DFT (r2SCAN) run on WRh5 (Amm2) finished: states at the Fermi level = 0.95 per eV per atom
DFT (r2SCAN) run on tetragonal NbPd₄Au₃ (I4/mmm) finished: states at the Fermi level = 0.47 per eV per atom
DFT (r2SCAN) run on triclinic Ta₂V₄W₅ (P1̄) finished: states at the Fermi level = 0.89 per eV per atom
DFT (r2SCAN) run on HoPtSn (P-62m) finished: states at the Fermi level = 0.28 per eV per atom
DFT (r2SCAN) run on monoclinic CuSc₆Se₃S₂ (C2/m) finished: states at the Fermi level = 0.33 per eV per atom
DFT (r2SCAN) run on cubic HfCu₂Zn (Fm3̄m) finished: states at the Fermi level = 0.31 per eV per atom
DFT (r2SCAN) run on tetragonal SrLaPt (P4/mmm) finished: states at the Fermi level = 0.69 per eV per atom
DFT (r2SCAN) run on orthorhombic CrRu₆Al₅ (Cmmm) finished: states at the Fermi level = 0.55 per eV per atom
DFT (r2SCAN) run on tetragonal Ca₂Pt₃Ga₄Si (P4̄m2) finished: states at the Fermi level = 0.38 per eV per atom
r2SCAN+U run on rhombohedral Ce₇IrBr₁₂ (R3̄) finished: states at the Fermi level = 0.51 per eV per atom
DFT (r2SCAN) run on BaLaPt2As2 (P-3m1) finished: states at the Fermi level = 0.22 per eV per atom
DFT (r2SCAN) run on tetragonal V₂Co₂Au (P4/mbm) finished: states at the Fermi level = 0.80 per eV per atom
DFT (r2SCAN) run on orthorhombic TiFePd₄ (Cmmm) finished: states at the Fermi level = 0.56 per eV per atom
DFT (r2SCAN) run on orthorhombic Ti₄Zn₃Sn (Pmma) finished: states at the Fermi level = 0.46 per eV per atom
DFT (r2SCAN) run on ZnIn2Ga3 (Cm) finished: states at the Fermi level = 0.31 per eV per atom
DFT (r2SCAN) run on tetragonal Pd₂Al₃ (I4/mmm) finished: states at the Fermi level = 0.23 per eV per atom
DFT (r2SCAN) run on tetragonal CaZr₂Ir₃ (P4/mmm) finished: states at the Fermi level = 0.51 per eV per atom
DFT (r2SCAN) run on SrTiRh (P4/nmm) finished: states at the Fermi level = 0.99 per eV per atom
DFT (r2SCAN) run on hexagonal Ba₅Ga₂Al₃Pb (P6̄m2) finished: states at the Fermi level = 0.24 per eV per atom
DFT (r2SCAN) run on hexagonal MoRhP₂ (P6₃/mmc) finished: states at the Fermi level = 0.42 per eV per atom
DFT (r2SCAN) run on trigonal Pt₂ScO₆ (P3̄1m) finished: states at the Fermi level = 0.48 per eV per atom
DFT (r2SCAN) run on hexagonal YMgAl (P6₃/mmc) finished: states at the Fermi level = 0.26 per eV per atom
r2SCAN+rVV10 run on monoclinic La₆RuIr₂Cl₃ (C2/m) finished: states at the Fermi level = 0.36 per eV per atom
DFT (r2SCAN) run on rhombohedral Sc₂RhAl₃ (R3̄m) finished: states at the Fermi level = 0.59 per eV per atom